First-principles data

elementary step cyclo[CCCHCHCHCH]* + O* -> cyclo[CCCCHCHCH]* + OH* on the Ir(211) surface by harmonic transition-state theory on RPBE//rev-vdW-DF2 (remark: the barrier may be too low, as DFT didn't follow the whole path) -> log10 of the forward rate constant in s⁻¹ (200 °C, per site at unit coverages) -4.7, log10 of the forward rate constant in s⁻¹ (300 °C, per site at unit coverages) -1.6, log10 of the forward rate constant in s⁻¹ (400 °C, per site at unit coverages) 0.6, log10 of the backward rate constant in s⁻¹ (300 °C, per site at unit coverages) -1.7
CH3CH* → CH3C* + H* on Al/Ni-terminated NiAl(110) by harmonic transition-state theory on RPBE//rev-vdW-DF2 -> log10 of the forward rate constant in s⁻¹ (200 °C) 10.3, log10 of the forward rate constant in s⁻¹ (300 °C) 10.9, log10 of the forward rate constant in s⁻¹ (400 °C) 11.3, log10 of the backward rate constant in s⁻¹ (300 °C, per site at unit coverages) 6.9
surface reaction Mo(C2H5)I3* + H* ⟶ MoI3* + C2H6* on the Mo(110) slab by harmonic transition-state theory on rev-vdW-DF2 (remark: this method missed its lab check on barriers; further bonds break past the saddle) -> log10 of the forward rate constant in s⁻¹ (200 °C, per site at unit coverages) 3.6, log10 of the forward rate constant in s⁻¹ (300 °C, per site at unit coverages) 5.3, log10 of the forward rate constant in s⁻¹ (400 °C, per site at unit coverages) 6.5
fragmentation of the adsorbed Al(acac)I complex into surface-bound AlI and acac species on Al3Sc(111) terminated by a layer of aluminum and scandium atoms, acac: acetylacetonate by harmonic transition-state theory on optB88-vdW//rev-vdW-DF2 (remark: the same calculation in rev-vdW-DF2 missed its lab check on barriers; DFT didn't follow the whole path) -> log10 of the forward rate constant in s⁻¹ (200 °C) 4.2, log10 of the forward rate constant in s⁻¹ (300 °C) 6.0, log10 of the forward rate constant in s⁻¹ (400 °C) 7.2, log10 of the backward rate constant in s⁻¹ (300 °C, per site at unit coverages) 8.1
dissociation of adsorbed CCCHCHO into adsorbed CHCHCC and O on Cu(111) by harmonic transition-state theory on optB88-vdW//rev-vdW-DF2 (remark: the same calculation in rev-vdW-DF2 missed its lab check on barriers) -> log10 of the forward rate constant in s⁻¹ (200 °C) -6.2, log10 of the forward rate constant in s⁻¹ (300 °C) -3.0, log10 of the forward rate constant in s⁻¹ (400 °C) -0.8, log10 of the backward rate constant in s⁻¹ (300 °C, per site at unit coverages) 5.8
the reaction CHNH* → HCN* + H* on Rh(111) by harmonic transition-state theory on RPBE//rev-vdW-DF2 -> log10 of the forward rate constant in s⁻¹ (200 °C) 3.0, log10 of the forward rate constant in s⁻¹ (300 °C) 4.9, log10 of the forward rate constant in s⁻¹ (400 °C) 6.2, log10 of the backward rate constant in s⁻¹ (300 °C, per site at unit coverages) 4.8
AlCl2* + CoCl2* → AlCl3* + CoCl* on CoAl(110) (Al/Co termination) by harmonic transition-state theory on r²SCAN+rVV10//rev-vdW-DF2 (remark: the same calculation in rev-vdW-DF2 missed its lab check on barriers; the energy of spin polarization is rev-vdW-DF2's; the program warned about an electronic state; may be too high, as its change with spin is borrowed; only an estimate, as no saddle converged; the slab's lower magnetic state isn't used) -> log10 of the forward rate constant in s⁻¹ (200 °C, per site at unit coverages) 7.8, log10 of the forward rate constant in s⁻¹ (300 °C, per site at unit coverages) 8.7, log10 of the forward rate constant in s⁻¹ (400 °C, per site at unit coverages) 9.3, log10 of the backward rate constant in s⁻¹ (300 °C, per site at unit coverages) 10.0
RhI2* → RhI* + I* on Al/Rh-terminated RhAl(110) by harmonic transition-state theory on RPBE//rev-vdW-DF2 -> log10 of the forward rate constant in s⁻¹ (200 °C) 6.8, log10 of the forward rate constant in s⁻¹ (300 °C) 7.8, log10 of the forward rate constant in s⁻¹ (400 °C) 8.5, log10 of the backward rate constant in s⁻¹ (300 °C, per site at unit coverages) 9.3
the reaction SiH3CH3* → SiH2CH3* + H* on Si-terminated MnP-type RhSi(011) (axes b < a < c) by harmonic transition-state theory on optB88-vdW//rev-vdW-DF2 (remark: the same calculation in rev-vdW-DF2 missed its lab check on barriers) -> log10 of the forward rate constant in s⁻¹ (200 °C) 12.3, log10 of the forward rate constant in s⁻¹ (300 °C) 12.4, log10 of the forward rate constant in s⁻¹ (400 °C) 12.4, log10 of the backward rate constant in s⁻¹ (300 °C, per site at unit coverages) 4.4, log10 of the reaction probability per collision from the gas (300 °C) -0.1
Mo(NH)Br3* dissociation to MoBr3* + NH* on β-Mo2N(001) (Mo/N termination) by harmonic transition-state theory on optB88-vdW//rev-vdW-DF2 (remark: the same calculation in rev-vdW-DF2 missed its lab check on barriers; the program warned about an electronic state; a reactant or product has no intact minimum) -> log10 of the forward rate constant in s⁻¹ (200 °C) 2.3, log10 of the forward rate constant in s⁻¹ (300 °C) 4.2, log10 of the forward rate constant in s⁻¹ (400 °C) 5.5
reaction TiHCpCl2* + H* → TiCpCl2* + H2* on Al-terminated γ-TiAl(110) by harmonic transition-state theory on optB88-vdW//rev-vdW-DF2 (remark: the same calculation in rev-vdW-DF2 missed its lab check on barriers; only an estimate, as no saddle converged) -> log10 of the forward rate constant in s⁻¹ (200 °C, per site at unit coverages) 1.7, log10 of the forward rate constant in s⁻¹ (300 °C, per site at unit coverages) 3.7, log10 of the forward rate constant in s⁻¹ (400 °C, per site at unit coverages) 5.1, log10 of the backward rate constant in s⁻¹ (300 °C, per site at unit coverages) 7.5
the reaction cyclo[CH2CH2CH2CHCHCH]* → chd* + H* on Si-terminated Mo5Si3(110), chd: 1,3-cyclohexadiene by harmonic transition-state theory on rev-vdW-DF2 (remark: this method missed its lab check on barriers) -> log10 of the forward rate constant in s⁻¹ (200 °C) 7.6, log10 of the forward rate constant in s⁻¹ (300 °C) 8.6, log10 of the forward rate constant in s⁻¹ (400 °C) 9.2, log10 of the backward rate constant in s⁻¹ (300 °C, per site at unit coverages) 4.5